First-principles data

Task: estimate the r2SCAN result for Zr at the Σ3 (112)[1-10] symmetric tilt grain boundary in fcc Al (substituting for Al 3.7 Å from the boundary plane, one solute atom per 0.78 nm²) (remark: this method missed its lab check; may depend on the cell's size).
Answer: segregation energy from a substitutional site in bulk Al (negative if bound) -0.03 eV